Computed values

Q: What does PBEsol give for FeCo2Pt3Ni2 in #99?
A: The DOS within ~0.2 eV of EF is 1.252 states/eV per atom, the spin polarisation near the Fermi level is -54.65 % and the largest atomic spin magnetic moment is 2.707 μ_B.

Q: What does PBE give for CsMn2Bi2 in #139 (remark: not the ground state)?
A: The heat of formation is 0.09 eV per atom.